DFT results

1. Er3NiAl3Ge2 (P-62m): r2SCAN meta-GGA (remark: metallic, and in good metals electrons carry most of the heat) K/G 1.44, compressional wave velocity 4.93 km/s, shear wave velocity 2.96 km/s, average sound velocity 3.28 km/s, θ_Debye 368 K, minimum lattice thermal conductivity κ_min 0.86 W/(m K)
2. tetragonal ordered Hf0.2Ti0.8Mn (P4/mmm): r2SCAN meta-GGA μ_Hf -0.51 μB
3. monoclinic Co4Cu4Sr7BaO24 (Cm): r2SCAN+U average partial charge on barium by Bader partitioning 1.58 e, average partial charge on strontium by Bader partitioning 1.64 e, average partial charge on copper by Bader partitioning 1.42 e, average partial charge on cobalt by Bader partitioning 1.74 e, average partial charge on oxygen by Bader partitioning -1.07 e
4. orthorhombic Al4Zn2Ba (Cmmm): r2SCAN meta-GGA ε″ (interband, 0.5 eV) 79, ε″ (interband, 0.75 eV) 40, ε″ (interband, 1 eV) 37, ε″ (interband, 1.25 eV) 39, ε″ (interband, 1.5 eV) 40, ε″ (interband, 2 eV) 23